First-principles data

| Formula | Space group | System | Method | Binding energy of one added H atom [eV] | Volume that one added H atom takes up [Å³] | Change of the cell's net moment with one H atom added [μB] |
|---|---|---|---|---|---|---|
| SrPd | Cmcm | interstitial H | r2SCAN | 0.42 | 6.4 | 0.00 |